* Sn-doped, O-deficient polar orthorhombic Pca2_1 ZrO2 with Sn on 6.25% of cation sites and uncompensated vacancies on 3.12% of O sites, unstressed, a single quasi-random Zr30Sn2O62 supercell, uniform P reversal in which polar and spacer layers trade places: r2SCAN+rVV10 anion switching displacement relative to the cations (mean) 0.533 Å, path-averaged effective charge of an anion -1.98 e
* the gas-phase dissociative ionization e⁻ + Ti(NH2)(NMe2)2 → Ti(NH2)(NMe2) + NMe2⁺ + 2 e⁻: ωB97M-V//ωB97X-D3(BJ) (remark: not checked against measurements; a structure keeps a stray imaginary mode; a ground state's spin is unsure; the ion is taken intact, though it has a lower isomer) thermochemical onset at 0 K 12.36 eV
* ZnInGaO4 in R3m, Ti on In's site, ordered model, charge +1, no free-carrier scattering, 1e20 defects/cm³, averaged over directions: r2SCAN + T-matrix and Boltzmann transport (remark: this method missed its lab check on dopants that give free carriers; the defect's scattering is probably a little low; the change in the bonds probably reaches beyond the atoms calculated; the real, disordered material conducts heat much less well) lattice thermal conductivity (T = 300 K, boundary mean free path Λ_b = 20 nm) 5.26 W/m-K, lattice thermal conductivity (T = 300 K, boundary mean free path Λ_b = 100 nm) 9.14 W/m-K, lattice thermal conductivity (T = 300 K, boundary mean free path Λ_b = 1000 nm) 15.5 W/m-K
* bond-breaking step that turns adsorbed AlClI into adsorbed AlCl plus iodine adatom on Al/Rh-terminated RhAl(110): RPBE//rev-vdW-DF2 (remark: a pose with a barely broken bond is lower; DFT didn't follow the whole path) activation barrier relative to the adsorbed reactant 0.02 eV
* gaseous RhH(CO)3, name: tricarbonylhydridorhodium: CCSD(T)//ωB97X-D3(BJ) (remark: not checked against measurements) vertical IP 8.60 eV, adiabatic IE 8.42 eV, vertical electron affinity 0.82 eV, electron affinity (adiabatic) 1.15 eV, vertical detachment energy (VDE) of the anion 2.07 eV
* H-terminated Si(001)-(2×1) except at the reaction site, reaction GeH4(g) → GeH3* + H* (dissociative adsorption; GeH3 goes to the Ge atom and H to the Si atom) at the two atoms of one dimer (bare Si and bare Ge), surface cell area 2.36 nm²: RPBE//r2SCAN+rVV10 (remark: r2SCAN+rVV10 missed its lab check on barriers) activation barrier from the adsorbed state 0.43 eV, transition state energy with respect to the isolated reactants 0.43 eV, barrier for the reverse reaction 2.03 eV
* gas-phase dissociative attachment (e + Mg(O2CH)2 → O2CH + Mg(O2CH)⁻): r2SCAN-D4//ωB97X-D3(BJ) (remark: not checked against measurements) thermochemical onset at 0 K 4.39 eV
* the gas-phase ion-pair formation e⁻ + Sb(CF3)2 → Sb(CF3)⁻ + CF3⁺ + e⁻: ωB97M-V//ωB97X-D3(BJ) (remark: not checked against measurements) thermochemical onset at 0 K 9.28 eV
* Si(100)-(2×1) surface with one OH and one H per dimer and all OH groups aligned on one side of the row, butanethiol adsorbed, 1.18 nm² supercell, gas pressure 10 Pa: transition-state theory on rev-vdW-DF2//r2SCAN+rVV10 (remark: not checked against measurements) common logarithm of the fraction of sites occupied by the intact molecule at equilibrium at 250 °C, disregarding reactions -8.3
* amorphous oxide with a metal composition of In:Ga:Zn = 3:1:2, O atom (bonded to 3 In and 1 Zn at 2.06 to 2.17 Å), undefected host, quenched structure no. 6: LAK on r2SCAN geometries (remark: such values missed their lab check; a learned potential made the glass) C_Q (e²qQ/h) of ¹⁷O -1.07 MHz
* SiBCN glass (H atomic fraction 8%, model stoichiometry Si28B24N54C8H10), reaction Si-C + H2O → Si-OH + H-C of one molecule with one Si-C bond, at one 1.82 Å bond picked for a low transition state, with the attacked Si bonded to 3 N and 1 C, and the leaving C to 1 B and 2 Si at angles of 106° and 133° to the bond, with the molecule beside it, before it reacts: r2SCAN+rVV10 (remark: the glass is a bond-switching model; other bonds change too) attacked-Si Bader charge 3.04 e, atoms-in-molecules (AIM) net charge of the leaving carbon -2.58 e, Bader charge q of the O from the incoming molecule -1.28 e, atoms-in-molecules (AIM) net charge of the transferred hydrogen 0.62 e
* gaseous InH3(NH3), name: amminetrihydridoindium: ωB97M-V//ωB97X-D3(BJ) cation relaxation energy, E(relaxed) − E(at neutral geometry), for a cation in loosely bound fragments -1.88 eV
* the gas-phase dissociative ionization e⁻ + BOF → BO + F⁺ + 2 e⁻: CCSD(T)//ωB97X-D3(BJ) (remark: not checked against measurements) thermochemical onset at 0 K 24.17 eV
* diamond-cubic Ge in Fd-3m, divacancy (V2) (V_Ge–V_Ge), at the measured lattice, charge -1, spin 1/2, about Cs symmetry, nucleus: Ge with 4 Ge at 2.45 to 2.54 Å, 3.97 Å from the atom with the most spin, mean of 2 alike: HSE06 (remark: this charge is never the stable one; may be spin-contaminated; the isotropic part lacks core polarization) ⁷³Ge Fermi contact hyperfine interaction -9.02 MHz, anisotropic ⁷³Ge hyperfine coupling constant b (A∥ = a + 2b) -1.20 MHz
* isolated neutral Ti–Bi atom pair, lowest potential curve found, separated-atom asymptote set to zero: scalar-relativistic MP2 (remark: not checked against measurements) E_int at R = 0.45 Å 3326.7 eV, E_int at R = 0.5 Å 2430.3 eV, E_int at R = 0.6 Å 1359.1 eV, E_int at R = 0.7 Å 784.8 eV, E_int at R = 0.8 Å 476.3 eV, E_int at R = 0.9 Å 303.2 eV
* gas-phase reaction TeBr → Te + Br: a collision-limit estimate on ωB97M(2)//PBE0-D3(BJ) (remark: not checked against measurements; spin-orbit coupling is treated only roughly) log10 of the upper-bound first-order rate constant (s⁻¹) in the high-pressure limit at 200 °C -9.5, log10 of the upper-bound first-order rate constant (s⁻¹) in the high-pressure limit at 300 °C -5.3, log10 of the upper-bound first-order rate constant (s⁻¹) in the high-pressure limit at 400 °C -2.4